Computed values

r2SCAN+rVV10 predicts that H2 adsorbed on a full inhibitor layer of 1,2,4-triazole (bound by triazole + OH* → C2H2N3* + H2O; 3.4 per nm²) on amorphous SiO2 with 4.1 OH per nm² (1.45 nm² cell) (remark: one patch of a glass that a learned potential made; the slab has a lower form) has a shortest hydrogen–nitrogen distance, from the molecule to the surface of 2.73 Å and a net charge of the adsorbed molecule by Bader charge analysis of 0.00 e.
r2SCAN+rVV10 predicts that benzoic acid adsorbed on amorphous Si<sub>3</sub>N<sub>4</sub> with 4.3 NH<sub>2</sub> and 4.3 NH per 100 Å² of surface (cell footprint 1.16 nm²) (remark: one patch of a glass that a learned potential made; the slab has a lower form) has a shortest hydrogen–nitrogen distance, from the molecule to the surface of 1.52 Å, a shortest oxygen–hydrogen distance, from the molecule to the surface of 1.91 Å, a largest O-H bond stretch on adsorption of 11 % and a net charge of the adsorbed molecule by Bader charge analysis of -0.10 e.
r2SCAN+rVV10 gives dichlorobis(cyclopentadienyl)hafnium adsorbed on AlN(0001), with NH2 on three in four of the top Al atoms and NH3 on the rest (1.00 nm² cell) (remark: the polar slab has an unscreened field) a shortest hydrogen–nitrogen distance, from the molecule to the surface of 2.51 Å and a net charge of the adsorbed molecule by Bader charge analysis of -0.02 e.